Computed values

According to DFT-r2SCAN, a La6NiSn2(111) slab [Fm-3m] (slab thickness = 17.6 Å) has a computed band gap Eg of 0.00 eV.
At the HSEsol level, the (100) surface of B5N4P [I-4] (12.1 Å film) shows an ionization potential (IP) of 5.67 eV.
According to DFT-r2SCAN, MgMnIn4Se7S [Cm] (remark: doubtful: it includes the strain energy of another functional's geometry) has a formation energy per atom of -0.83 eV atom⁻¹.
At the DFT-PBEsol level, Fe substituting for Co (next to 9 Co and 3 Ni) in Co3PdNi [R3m] (8.33% Fe) shows a unit cell dimension a of 2.545 Å, a c of 30.65 Å, an average nearest-neighbor distance at the 12-coordinate dopant site of 2.503 Å and a relative variation of the volume per atom of 0.325 %.
At the DFT-HSE06 level, LaCoN3 [P-1] (remark: doubtful) shows a formation energy per atom of -0.43 eV atom⁻¹.
At the DFT-HSE06 level, the (100) surface of Hg5Se3Te2 [Imm2] (8.9 Å film) (remark: doubtful: the cells may differ in a second way, such as a distortion that only some of them made, so their differences needn't come from the stated change) shows an EA of 4.32 eV.
At the DFT-r2SCAN level, Ti substituting for Y in perovskite YGaO3 [Pnma] (1 in 8) shows a total spin moment per cell of 1 μ_B and a max. atomic spin moment ms of 0.822 μ_B.
According to rVV10, an Al2CO(110) slab [I-42d] (slab thickness = 7.8 Å) has a computed band gap Eg of 0.96 eV.
According to DFT-r2SCAN, a L12 AgCu3(111) slab (slab thickness = 6.4 Å) has an average nearest-neighbour interatomic distance of 2.572 Å, a geometric slab thickness excluding atomic radii of 4.468 Å and a minimum nearest-neighbour distance of 2.547 Å.
According to MS-B86bl, a TiV2Ir(110) slab [F-43m] (slab thickness = 8.5 Å) (remark: doubtful: it includes the strain energy of another functional's geometry) has a γ_surf of 2.75 J/m^2.
At the Stillinger-Weber (force field) level, Cd6Te4SSe [Cm] shows a speed of sound (shear waves, polycrystal) of 2.016 km/s and an elastic Debye temperature θD of 212.5 K.
According to DFT (LDA), a Cr-for-Mn substitution in MnFe3Co3 [Fmm2] (25% Cr substitution) (remark: doubtful) has a D(E) averaged from about 0.4 eV below to about 0.4 eV above EF of 1.351 states/eV per atom, a spin polarization P close to the Fermi level of -27.00 %, a total spin moment per cell of 49.46 μ_B and a max. atomic spin moment ms of 2.392 μ_B.
At the BLYP level, Y2IrNi3 [R-3m] shows a D(E) averaged from about 0.4 eV below to about 0.4 eV above EF of 0.807 states/eV per atom.
According to DFT-HSE06, a BaBiS2F(100) slab [P4/nmm] (slab thickness = 10.5 Å) has an average nearest-neighbour interatomic distance of 2.571 Å, a geometric slab thickness excluding atomic radii of 8.997 Å and a minimum nearest-neighbour distance of 2.383 Å.
According to DFT (LDA), a TiMo3(110) slab [Fm-3m] (slab thickness = 8.8 Å) has a vacuum work function of 4.91 eV.
At the MS-B86bl level, ZrTiSn [P-62m] shows a formation energy per atom of -0.53 eV atom⁻¹.
According to DFT-HSE06, an ordered Mg0.5Cd0.5S0.5Te0.5(11-20) slab [R3m] (slab thickness = 4.3 Å) has an average nearest-neighbour interatomic distance of 2.497 Å, a geometric slab thickness excluding atomic radii of 3.083 Å and a minimum nearest-neighbour distance of 2.366 Å.
According to GAM, Pb3Sn2Se5 [Immm] (remark: doubtful: the gap is so narrow that the bands may be crossed or inverted) has a computed lowest direct bandgap of 0.091 eV.
At the DFT-r2SCAN level, the neutral La self-interstitial in La6IrO12 [R-3] (38 atoms per supercell) (remark: doubtful: the run may have ended in a false, metastable or unconverged electronic or spin state) shows a max. atomic spin moment ms of 0.891 μ_B.
At the HSE12s level, a Pt2PdTe6(10-10) slab [P-31m] (slab thickness = 12.1 Å) (remark: doubtful: it includes the strain energy of another functional's geometry) shows a γ_surf of 0.79 J/m^2.
At the DFT-r2SCAN level, Pb substituting for Zr in Al4Zr2C5 [R-3m] (1 in 6) shows a substitutional energy of 7.24 eV.
At the DFT-HSE06 level, CdZn2SSe2 [Cm] shows a cell volume per atom of 23.8 Å³/atom.
According to rev-vdW-DF2, an As-for-C substitution (site 2 of 7) in Sn2Si6C7Ge [Cm] (1/14 substitution) (remark: doubtful: it includes the strain energy of another functional's geometry) has a substitutional energy of 3.00 eV.
At the CAM-B3LYP level, S substituting for O (6-fold site) in K3NO3 [I4cm] (1 in 12) (remark: doubtful) shows a computed largest Eg near the Fermi energy of 4.832 eV.